We ran GGA-PBEsol on TiHf3O8 [Immm, orthorhombic] and found that its direction-averaged optical dielectric constant is 5.429 and its static refractive index n(0) averaged over directions is 2.330.
When Sn3SiO8 [P2/m] is calculated with r²SCAN, the direction-averaged optical dielectric constant is 3.943 and the static refractive index n(0) averaged over directions is 1.986.
When PtCs2IClBr2 [Pm, monoclinic] is calculated with r²SCAN+D3(BJ), the direction-averaged optical dielectric constant is 2.962 and the static refractive index n(0) averaged over directions is 1.721.
We ran SOGGA on InHg2CsSe4 [I222, orthorhombic] and found that its direction-averaged optical dielectric constant is 5.405 and its static refractive index n(0) averaged over directions is 2.325.